Computed values

compound  symmetry  system  theory  remark  result
Ge(111) with each top-layer Ge atom bearing one H  -  reaction Ge-H* + WF6 → Ge-WF5* + HF (ligand exchange on a hydrogen-ended surface), slab model with a 1.25 nm² lateral cell  transition-state theory on r²SCAN+rVV10  not checked against measurements  common logarithm of the rate constant in s⁻¹ for the adsorbed reactant to cross the barrier at 300 °C -2.2; common logarithm of the rate constant in s⁻¹ for the adsorbed reactant to cross the barrier at 400 °C -0.2
SnF4(001)  -  reaction Sn(HCOO)* + F* + HCOOH(g) → Sn(HCOO)2* + HF(g) at a top Sn atom (originally bonded to 6 F), 1.65 nm² cell  r²SCAN+rVV10  not checked against measurements  ligand uptake energy (negative = exothermic) 0.07 eV
bare hexagonal La2O3(0001)  -  C atom (bonded to H and 2 C, and to La of the surface) of intact adsorbed acetylacetone (enol), coverage 0.83 per nm²  HSE06 ΔSCF on r²SCAN+rVV10 geometries  its lab check passed, but had no case like this; at best metastable, as a reacted form is lower; a little less sure, as it converged slowly  EB(C 1s) (adsorbate-free surface E_vac = 0, calibrated to one experimental line) 288.29 eV
adsorbate-free W (110) facet  -  C atom (bonded to 2 H, C and Zn) of intact adsorbed ZnEt2, θ = 0.88 nm⁻²  r²SCAN ΔSCF on r²SCAN+rVV10 geometries  its lab check passed, but had no case like this; at best metastable, as a reacted form is lower  BE(C 1s) relative to the Fermi edge with single-line experimental calibration 282.99 eV
gaseous YCp3  -  -  ωB97X-D3(BJ)  -  dipole moment μ 0.02 D
Si₂Ge≡Ge• centre near the SiO2/relaxed Si0.5Ge0.5(001) interface  -  0.5 Å into the Si0.5Ge0.5 from interface 2, total charge +1, reaction: Ge-H + H in a bond of the channel → bare Ge + H2  HSE06 + transition-state theory with a kT/h prefactor  one path at one site in one model; the reactants have a lower arrangement; this method missed its lab check  log10 of the ZPE-corrected forward rate constant in s⁻¹ at 125 °C 2.0; log10 of the ZPE-corrected forward rate constant in s⁻¹ at 400 °C 6.7
gas-phase formation of Hf(CH3S)Cl3 and HCl from HfCl4 and CH3SH by protonolysis  -  -  PW6B95-D3(BJ)//ωB97X-D3(BJ)  the same calculation in ωB97M-V missed its lab check on activation energies; the saddle lies below the separated products  Δ‡H at 298 K (singlet PES, referenced to separated reactants) 55.4 kJ mol⁻¹
NH2O⁻-induced splitting of SiH(OH)2-GeH3 (SiGe model cluster) at its Si–Ge bond under aqueous conditions  -  3 extra explicit H2O, [etchant] = 1 M, associative pathway  PBE0-D3(BJ)/SMD//B3LYP-D4  this method missed its lab check; ωB97M-V's barriers for Ge and SiGe are far above those from measured etch rates  Gibbs free energy barrier at 25 °C (largest rise from the reactants or any preceding minimum) 45.9 kJ mol⁻¹; log10 of the reaction rate per bond in 1/s from the Eyring equation at 25 °C with 1 M etchant 4.8
α-Al2O3  R-3c  Y on Al's site next to a vacancy of O, in its lowest form at each charge  r²SCAN  not checked against measurements  algebraically smallest eigenvalue of Pij, the elastic dipole tensor, in the +2 charge state with EF at the valence-band edge (positive if the crystal expands) 9.3 eV; intermediate principal component of the defect elastic dipole in charge state +2, Fermi energy at the valence-band maximum, positive for a defect that expands the host 13.6 eV; maximum eigenvalue of the elastic dipole tensor Pij for q = +2 and EF = E_VBM (positive = expansive) 35.5 eV
β-gallium sesquioxide  -  Ir on the Ga site, Ga site surrounded by 6 O atoms averaging 2.00 Å away, m_tot(q = +1) = 1 μB, m_tot(q = 0) = 0 μB  DD-r²SCAN + one-dimensional multiphonon theory with HSE06 coupling  other routes probably dominate; such values missed their lab check badly, and real capture can be far faster  direct multiphonon electron capture cross-section at room temperature, charge state +1 3e-23 cm²
wurtzite AlN  P63mc  Ge on Al's site next to Mg on Al's site, in its lowest form at each charge  HSEsol  its two charges lie on unlike sites or axes; not checked against measurements  trap level Et − Ev (1+/0) 0.19 eV; pressure coefficient of the energy separation from the VBM up to the (+1/0) level -4 meV/GPa; shift per unit pressure of the (+1/0) trap depth measured from the conduction band edge, EC − ET 47 meV/GPa
the reaction MoO2(acac)2* → MoO2(acac)* + acac* on Mo(110) precovered with 9.1 NH per nm²  -  1.75 nm² cell, acac: acetylacetonate  optB88-vdW//rev-vdW-DF2  the same calculation in rev-vdW-DF2 missed its lab check on clean surfaces' barriers; the layer has a lower arrangement that the search missed; the barrier may be too high, as the path starts above the reactants' lowest state; the layer rearranges into a higher form than its reference, and a lower one may exist; any barrier to entering the layer is left out; only an estimate, as no saddle converged  transition-state energy relative to the gas-phase reactant -2.42 eV
subsurface H_i in Ru(10-11)  -  1.5 H/nm², most stable site at depth ≤ 2.15 Å  rev-vdW-DF2  -  H z-coordinate relative to the top atoms of the clean slab (positive towards vacuum) -2.10 angstrom; nearest H–Ru separation 1.88 angstrom; AIM atomic charge q_H -0.15 e
IGZO (ZnInGaO4)  No. 160  Zr on the Ga site, ordered model, q = +1, n_def = 1×10²⁰ cm⁻³, without phonon-carrier scattering  r²SCAN + T-matrix and Boltzmann transport  this method missed its lab check on dopants that give free carriers; the real, disordered material conducts heat much less well  average defect scattering rate of 1.5 THz phonons from mass contrast alone 0.056 ns⁻¹
bare Ni(111)  -  ordered monolayer of the amine C4H11N (R-NH2 → RNH2*, R = butyl), 3.85 molecules per nm², 1 per cell  rev-vdW-DF2  -  gauche defect count of the molecular tails 0 per cell; average number of molecule–surface bonds 1 per molecule; length of the bond between the molecule's nitrogen atom and the surface nickel atom 2.04 angstrom
amorphous In-Ga-O with In:Ga = 1:5  -  Ga atom (neighbours O at 1.78, 1.91 and 1.92 Å; H at 1.59 Å; nearest metal Ga at 2.97 Å; 1.59 Å from the defect) at an O vacancy holding one H (charge +1; as H on metal; the missing O was bonded to 4 Ga; nearest metals Ga at 1.9 Å, Ga at 2.2 Å, Ga at 2.3 Å, Ga at 2.5 Å and Ga at 3.3 Å)  r²SCAN  such values missed their lab check; a learned potential made the glass  nuclear quadrupole coupling constant C_Q of ⁷¹Ga 29.6 MHz; quadrupole asymmetry parameter η 0.73
intergranular hydrogen diffusion along the Σ3(112)[1-10] symmetrical tilt boundary in fcc iridium  -  -  PBEsol  the same calculation in r2SCAN missed its lab check  energy change on segregation from the lowest-energy site in bulk Ir (negative if energetically favourable) -0.63 eV
clean rutile SnO2(110)  -  ordered monolayer of the sulfonic acid C4H10O3S (R-SO3H → RSO3* + H*, R = butyl, H* on a surface anion)  optB88-vdW on rev-vdW-DF2 geometries  this kind of calculation missed its lab check; sensitive to the slab's thickness; at one density or more, not every molecule is bonded to the surface  grafting density σ with minimum energy per molecule (σ = 2.33, 3.11 or 4.66) 2.33 molecules/nm²
an adatom of Ti on free-standing monolayer WSe2 (2H) under 2% biaxial compression  -  -  rev-vdW-DF2  such values missed their lab check  trap level Et − Ev (2+/1+) -0.37 eV; trap depth Ec − Et (2+/1+) 1.92 eV; (+2/+1) transition level referenced to vacuum -5.61 eV
gaseous 4-NCC6H4NH2  -  name: 4-aminobenzonitrile  G0W0@ωB97X-D3(BJ)//ωB97X-D3(BJ)  not checked against measurements  vertical ionization energy from occupied level 15 (counted from the HOMO, degenerate levels as one) 20.6 eV; vertical ionization energy from occupied level 16 (counted from the HOMO, degenerate levels as one) 20.8 eV; vertical ionization energy from occupied level 17 (counted from the HOMO, degenerate levels as one) 24.1 eV; vertical ionization energy from occupied level 18 (counted from the HOMO, degenerate levels as one) 26.7 eV; vertical ionization energy from occupied level 19 (counted from the HOMO, degenerate levels as one) 27.9 eV; vertical ionization energy from occupied level 20 (counted from the HOMO, degenerate levels as one) 29.2 eV
reactant complex of the gas-phase protolysis Co(tmeda)Cl2 + (CH3)3CNH2 → Co((CH3)3CNH)(tmeda)Cl + HCl  -  quartet; tmeda: tetramethylethylenediamine  PW6B95-D3(BJ)//ωB97X-D3(BJ)  not checked against measurements  H(298 K) − ΣH(free reactants, 298 K) -56.1 kJ mol⁻¹
an extra Sb atom in amorphous TaB2  -  relaxed from the largest voids, mean over sites  RPBE on r²SCAN geometries  the same calculation in r2SCAN missed its lab check; a learned potential made the glass; other atoms move most in some hops; single hops understate the barrier to diffusion  smallest single-jump activation barrier 2.61 eV; E_sol at the TS of the minimum-barrier hop (vs. bulk Sb) 6.23 eV
α-cristobalite SiO2(101) with 4.9 single silanols per nm²  -  surface O atom (bonded to Si, and to Ni of the adsorbate; accepting an H bond from O; level with the adsorbate-free surface's top heavy atom) beside the adsorbed product of the step O-Ni(C5H5)* + H2S → O-Ni(SH)* + CpH (earlier: NiCp2 binds at O-H and loses Cp as CpH), coverage 0.61 per nm²  r²SCAN ΔSCF on r²SCAN+rVV10 geometries  its lab check passed, but had no case like this; the product may have lower forms  EB(O 1s) (adsorbate-free surface E_vac = 0, calibrated to one experimental line) 536.75 eV; O 1s CLS relative to the substrate component -1.23 eV; O 1s XPS shift due to initial-state effects, measured from the substrate's own peak -0.39 eV; O 1s XPS shift due to final-state effects, measured from the substrate's own peak -0.84 eV
loss of CH3CH(CH2)CH3 from Al(CH3CH(CH2)CH3)2(EtCp)* to give Al(CH3CH(CH2)CH3)(EtCp)* and CH3CH(CH2)CH3* on the mixed Al/Ru termination of RuAl(110)  -  -  rev-vdW-DF2  this method missed its lab check  transition-state energy relative to the gas-phase reactant -3.29 eV
amorphous In-Ga-Zn-O (In:Ga:Zn = 1:4:1)  -  O atom (bonded to 2 Ga and 1 Zn; 2.65 Å from the defect) at an O vacancy holding one H (charge -1; as H on metal; the missing O was bonded to 1 In, 2 Ga and 1 Zn; nearest metals Ga at 1.7 Å, Zn at 2.1 Å, In at 2.3 Å, Ga at 2.6 Å and Ga at 3.4 Å)  LAK on r²SCAN geometries  such values missed their lab check; a learned potential made the glass; metals trap two of the electrons, and in HSE06 such forms are almost never as stable as charge +1; includes a lasting rearrangement of the glass  ¹⁷O NMR quadrupolar coupling parameter C_Q 4.44 MHz
Cu adatom on freestanding 1T-PtSe2 (monolayer) with an isolated Pt vacancy  -  -  rev-vdW-DF2 on r²SCAN+rVV10 geometries  not checked against measurements; may not be converged; a trap on the path costs more to leave; from below, a trap on the path costs more to leave; leaving the opening costs more  through-layer migration barrier for an atom landing on the lower face, relative to its landing site 1.04 eV
rock-salt magnesium monoxide  -  complex formed by Ti on the Mg site and a Mg vacancy, charge -2, spin 1, about C2v symmetry, nucleus: O with 5 Mg at 1.98 to 2.05 Å, 3.65 Å from the atom with the most spin, mean of 2 alike  DD-PBE0 on HSE06 geometries  -  ¹⁷O hyperfine coupling (Axx + Ayy + Azz)/3 -0.02 MHz; uniaxial hyperfine constant b of the oxygen-17 nucleus (A∥ = a + 2b) -0.23 MHz; nuclear quadrupole coupling constant of ¹⁷O 1.49 MHz; local spin population from Voronoi analysis 0.001 electrons
the transition state for diffusion of N into the Sc-terminated ScSi(010) surface  -  axes c < a < b, the most weakly bound atom of an adsorbed layer of 5.2 N atoms/nm² (3 per cell), with the others left on the surface, between its most stable site on the surface and that up to 2.15 Å deep  rev-vdW-DF2  -  frozen-host vibration frequency of the nitrogen atom for the softer of its two modes transverse to the path 503 cm-1; frequency ν of the stiffer of the two N vibrations perpendicular to the diffusion path, host held fixed 760 cm-1
gas-phase ligand exchange NbH3Cp2 + AlH3 → NbH4Cp + AlH2Cp  -  -  transition-state theory with Eckart tunneling on r²SCAN-D4//ωB97X-D3(BJ)  not checked against measurements; in ωB97M-V at 300 °C it's limited by the products' separation, so only an upper bound  log10(k∞/cm³ molecule⁻¹ s⁻¹) at 100 °C -35.8; log10(k∞/cm³ molecule⁻¹ s⁻¹) at 200 °C -29.4; log10(k∞/cm³ molecule⁻¹ s⁻¹) at 300 °C -25.2; log10(k∞/cm³ molecule⁻¹ s⁻¹) at 400 °C -22.2
initially clean TiN(100) surface with F added to a coverage of 1.4 × 10¹⁴ cm⁻²  -  recoil ejection of TiF from the surface, TiF recoiling as a unit along the outward normal, bound to the surface by 5 Ti–N bonds, its Ti initially 1.83 Å below the uppermost atom, 0.71 nm² supercell at 0 K  r²SCAN  not checked against measurements  frozen-fragment dissociation energy for loss of neutral TiF 8.26 eV
F on O's site in amorphous In-Zn oxide (In:Zn = 2:1)  -  charge +1, as a fluoride ion, with F bonded to Zn at 1.96 Å, In at 2.13 Å, Zn at 2.46 Å  r²SCAN  a learned potential made the glass; a lower form exists  largest harmonic vibrational wavenumber with only the defect atoms free to move 423 cm-1; net atomic charge of that F from Bader analysis -0.79 e
RuTi  No. 221  Nb on the Ti site  r²SCAN  not checked against measurements  solution energy of Nb relative to bulk Nb and bulk Ti 1.03 eV